Computed values

polar orthorhombic (Pca21) Hf0.5Zr0.5O2 with Ga on 6.25% of the cation sites and compensating vacancies on 1.56% of the O sites, (001)-oriented film, ε = +2% (biaxial), one Hf15Zr15Ga2O63 special quasirandom structure, monodomain, x1 along the long cell axis, x3 along P referenced to fluorite by r²SCAN+rVV10 (remark: not checked against measurements) => effective thin-film piezoelectric coefficient d33,f (substrate-clamped, along the surface normal) -5.11 pm/V
polar orthorhombic (Pca21) Hf0.5Zr0.5O2, (101) film at -2% biaxial strain, one quasi-random Hf16Zr16O64 cell, single domain, axis 1 the long one and 3 along the polarization as counted from fluorite by PBEsol (remark: not checked against measurements) => effective thin-film piezoelectric coefficient d33,f (substrate-clamped, along the surface normal) -5.54 pm/V
polar orthorhombic (Pca21) Hf0.5Zr0.5O2 with Y on 12.5% of the cation sites and compensating vacancies on 3.12% of the O sites, (001)-oriented film, ε = +2% (biaxial), one Hf14Zr14Y4O62 special quasirandom structure, monodomain, x1 along the long cell axis, x3 along P referenced to fluorite by LDA (remark: not checked against measurements) => effective thin-film piezoelectric coefficient d33,f (substrate-clamped, along the surface normal) -4.01 pm/V
HfO2 (polar orthorhombic, No. 29) doped with La and Ta on 6.25% and 6.25% of the cation sites respectively, (001)-oriented film, ε = +2% (biaxial), one Hf28La2Ta2O64 special quasirandom structure, monodomain, x1 along the long cell axis, x3 along P referenced to fluorite by PBEsol (remark: not checked against measurements) => effective thin-film piezoelectric coefficient d33,f (substrate-clamped, along the surface normal) -6.92 pm/V
polar orthorhombic (Pca21) ZrO2 with Ge on 6.25% of the cation sites, (111) film at +2% biaxial strain, one quasi-random Zr30Ge2O64 cell, single domain, axis 1 the long one and 3 along the polarization as counted from fluorite by PBEsol (remark: not checked against measurements) => effective thin-film piezoelectric coefficient d33,f (substrate-clamped, along the surface normal) 2.22 pm/V
wurtzite-structure GaN containing 8.33 at.% magnesium and 8.33 at.% silicon relative to total cations, (0001) film, ε_xx = ε_yy = 0%, single SQS cell (Ga40Mg4Si4N48), single ferroelectric domain by LDA (remark: the same calculation in r2SCAN+rVV10 missed its lab check) => effective thin-film piezoelectric coefficient d33,f (substrate-clamped, along the surface normal) 2.22 pm/V
polar orthorhombic (Pca21) Hf0.5Zr0.5O2 with Dy on 18.8% of the cation sites and compensating vacancies on 4.69% of the O sites, fully relaxed (zero stress), one Hf13Zr13Dy6O61 SQS realization, single ferroelectric domain, Voigt axes 1 ∥ long lattice vector and 3 ∥ P counted from fluorite by HSE06 (remark: not checked against measurements; the polar phase is strongly distorted; a more distorted form of the stress-free polar phase is lower; functionals disagree widely) => effective thin-film piezoelectric constant d33,f, clamped in plane, along c -0.57 pm/V
P6_3mc ZnO, single-domain (0001) epitaxial film, -1% in-plane biaxial strain by r²SCAN+rVV10 (remark: not checked against measurements; may be wrong, to judge by measurements) => effective thin-film piezoelectric coefficient d33,f (substrate-clamped, along the surface normal) 4.93 pm/V
lanthanum-doped wurtzite AlN (16.7% of cation sites) with dopants filling consecutive basal planes in turn, Al40La8N48 supercell, cell relaxed to zero stress, no domain walls by LDA (remark: the same calculation in r2SCAN+rVV10 missed its lab check) => effective thin-film piezoelectric constant d33,f, clamped in plane, along c 5.83 pm/V
polar orthorhombic (Pca21) Hf0.5Zr0.5O2 with uncompensated vacancies on 1.56% of the O sites, (001) film at -2% biaxial strain, one quasi-random Hf16Zr16O63 cell, single domain, axis 1 the long one and 3 along the polarization as counted from fluorite by r²SCAN+rVV10 (remark: not checked against measurements) => effective thin-film piezoelectric coefficient d33,f (substrate-clamped, along the surface normal) -2.70 pm/V
polar orthorhombic (Pca21) ZrO2 with Mg on 3.12% of the cation sites and compensating vacancies on 1.56% of the O sites, (111)-oriented film, ε = -3% (biaxial), one Zr31MgO63 special quasirandom structure, monodomain, x1 along the long cell axis, x3 along P referenced to fluorite by LDA (remark: not checked against measurements) => effective thin-film piezoelectric coefficient d33,f (substrate-clamped, along the surface normal) -4.90 pm/V
polar orthorhombic (Pca21) Hf0.5Zr0.5O2 with Ba on 6.25% of the cation sites and compensating vacancies on 3.12% of the O sites, (001) film at +2% biaxial strain, one quasi-random Hf15Zr15Ba2O62 cell, single domain, axis 1 the long one and 3 along the polarization as counted from fluorite by PBEsol (remark: not checked against measurements) => effective thin-film piezoelectric coefficient d33,f (substrate-clamped, along the surface normal) -7.97 pm/V
wurtzite-structure AlN containing 8.33 at.% calcium and 8.33 at.% titanium relative to total cations, (0001) film, ε_xx = ε_yy = -2%, single SQS cell (Al40Ca4Ti4N48), single ferroelectric domain by r²SCAN (remark: the same calculation in r2SCAN+rVV10 missed its lab check) => effective thin-film piezoelectric coefficient d33,f (substrate-clamped, along the surface normal) 3.46 pm/V
Y-doped wurtzite AlN with Y on 16.7% of cation sites, (0001) film, ε_xx = ε_yy = 0%, single SQS cell (Al40Y8N48), single ferroelectric domain by r²SCAN+rVV10 (remark: this method missed its lab check) => effective thin-film piezoelectric coefficient d33,f (substrate-clamped, along the surface normal) 6.15 pm/V
polar orthorhombic (Pca21) ZrO2 with Gd on 12.5% of the cation sites and compensating vacancies on 3.12% of the O sites, (111) film at 0% biaxial strain, one quasi-random Zr28Gd4O62 cell, single domain, axis 1 the long one and 3 along the polarization as counted from fluorite by LDA (remark: not checked against measurements; a more distorted form of the stress-free polar phase is lower; functionals disagree widely) => effective thin-film piezoelectric coefficient d33,f (substrate-clamped, along the surface normal) 2.07 pm/V
polar orthorhombic (Pca21) HfO2 with Y on 6.25% of the cation sites and compensating vacancies on 1.56% of the O sites, (111)-oriented film, ε = +1% (biaxial), one Hf30Y2O63 special quasirandom structure, monodomain, x1 along the long cell axis, x3 along P referenced to fluorite by LDA (remark: not checked against measurements) => effective thin-film piezoelectric coefficient d33,f (substrate-clamped, along the surface normal) -0.61 pm/V
polar o-HfO2 with 6.25% of the cations replaced by Ti, (111)-oriented film, ε = -1% (biaxial), one Hf30Ti2O64 special quasirandom structure, monodomain, x1 along the long cell axis, x3 along P referenced to fluorite by r²SCAN+rVV10 (remark: not checked against measurements) => effective thin-film piezoelectric coefficient d33,f (substrate-clamped, along the surface normal) -1.67 pm/V
wurtzite Al0.75Sc0.25N with Y on 8.33% of the cation sites, (0001) film at +1% biaxial strain, one quasi-random Al32Sc12Y4N48 cell, single domain by PBEsol (remark: the same calculation in r2SCAN+rVV10 missed its lab check) => effective thin-film piezoelectric coefficient d33,f (substrate-clamped, along the surface normal) 15.60 pm/V
wurtzite AlN with Ca on 16.7% of the cation sites and Ti on 16.7% of the cation sites, (0001) film at +1% biaxial strain, one quasi-random Al32Ca8Ti8N48 cell, single domain by r²SCAN (remark: the same calculation in r2SCAN+rVV10 missed its lab check) => effective thin-film piezoelectric coefficient d33,f (substrate-clamped, along the surface normal) 7.07 pm/V
polar orthorhombic (Pca21) HfO2 with Ca on 6.25% of the cation sites and compensating vacancies on 3.12% of the O sites, (001) film at -2% biaxial strain, one quasi-random Hf30Ca2O62 cell, single domain, axis 1 the long one and 3 along the polarization as counted from fluorite by r²SCAN (remark: not checked against measurements) => effective thin-film piezoelectric coefficient d33,f (substrate-clamped, along the surface normal) -1.24 pm/V
wurtzite-structure GaN containing 16.7 at.% zinc and 16.7 at.% zirconium relative to total cations, (0001) film, ε_xx = ε_yy = +2%, single SQS cell (Ga32Zn8Zr8N48), single ferroelectric domain by PBEsol (remark: the same calculation in r2SCAN+rVV10 missed its lab check) => effective thin-film piezoelectric coefficient d33,f (substrate-clamped, along the surface normal) 10.67 pm/V
polar orthorhombic (Pca21) Hf0.5Zr0.5O2 with Ca on 3.12% of the cation sites and compensating vacancies on 1.56% of the O sites, (111)-oriented film, ε = +1% (biaxial), one Zr16Hf15CaO63 special quasirandom structure, monodomain, x1 along the long cell axis, x3 along P referenced to fluorite by PBEsol (remark: not checked against measurements) => effective thin-film piezoelectric coefficient d33,f (substrate-clamped, along the surface normal) -1.20 pm/V
wurtzite-structure AlN containing 16.7 at.% zinc and 16.7 at.% silicon relative to total cations, (0001) film, ε_xx = ε_yy = -3%, single SQS cell (Al32Zn8Si8N48), single ferroelectric domain by PBEsol (remark: the same calculation in r2SCAN+rVV10 missed its lab check) => effective thin-film piezoelectric coefficient d33,f (substrate-clamped, along the surface normal) 1.83 pm/V
polar orthorhombic (Pca21) ZrO2 with Zn on 3.12% of the cation sites and compensating vacancies on 1.56% of the O sites, (111) film at +2% biaxial strain, one quasi-random Zr31ZnO63 cell, single domain, axis 1 the long one and 3 along the polarization as counted from fluorite by LDA (remark: not checked against measurements) => effective thin-film piezoelectric coefficient d33,f (substrate-clamped, along the surface normal) 3.88 pm/V